MACE-MPA-0+D3(BJ) (machine-learned potential) predicts that BiPO4(100) [Cmcm] (10.5 Å film) has a surface energy of 0.64 J/m². DFT-PBEsol predicts that Pd3AuIn(100) [Cmcm] (4.6 Å film) has a work function φ of 5.10 eV. DFT-r2SCAN gives PdGeBi [C2/m] an E_f of -0.17 eV per atom. DFT-r2SCAN gives Heusler TiCo2Al [Fm-3m] (remark: doubtful: the average over energy may be far from the value at the Fermi level itself, and can even change the other way) a spin polarisation of the electronic states near the Fermi level of 85.23 %. DFT-PBEsol predicts that BaAlInPo4 [I222] has an electron effective mass of 0.20 mₑ. rVV10 predicts that a vanadium-on-Nb substitution (site 1 of 2) in Nb2WMoSe8 [P3m1] (1 in 8) has an electronic DOS in a window of about ±0.4 eV centered on the Fermi energy of 0.357 states/eV per atom, a spin polarisation of the electronic states near the Fermi level of -3.88 % and a maximum site-projected spin moment of 1.234 μ_B. r²SCAN+D4 predicts that AgTlO2(11-20) [R-3m] (5.1 Å film) has an E_vac − E_CBM of 4.81 eV. DFT-r2SCAN predicts that a neutral vacancy on the N sublattice in HfZr2N [Cmc2_1] (32-atom cell) has an average outward relaxation of the first-neighbor shell around the defect of 0.049 Å and a displacement d_max of the most displaced host atom of 0.076 Å. DFT-PBEsol predicts that a neutral C interstitial defect in Au9Ag2Sn [P4/mmm] (24-atom cell, from the pure elements) (remark: doubtful) has an E_f of 3.94 eV. r²SCAN+SOC gives Sn2Zr3Se8(110) [C2/m] (20.0 Å film) (remark: doubtful: it includes the strain energy of another functional's geometry) a surface energy of 0.36 J/m². DFT-HSE06 predicts that Rb2PdH4 [I4/mmm] has a Hill shear modulus of 6.55 GPa, an isotropic Young's modulus in the Voigt–Reuss–Hill (VRH) scheme of 16.91 GPa, a c11 of 21.38 GPa, a c12 of 8.75 GPa, a c13 of 8.58 GPa and a c33 of 27.92 GPa. DFT-HSE06 predicts that HoSF(100) [P4/nmm] (3.7 Å film) has a calculated band gap of 4.09 eV.